[PBEsol] single Si vacancy at the Si-terminated C11b-MoSi2(001) surface, bulk-truncated surface, most stable termination (remark: the same calculation in r2SCAN missed its lab check on pure metals' adatoms; this ideal face wouldn't be stable in equilibrium; may not be converged with the cell's size): diffusion activation energy including the defect formation energy, for the stoichiometric crystal at 300 °C = 1.62 eV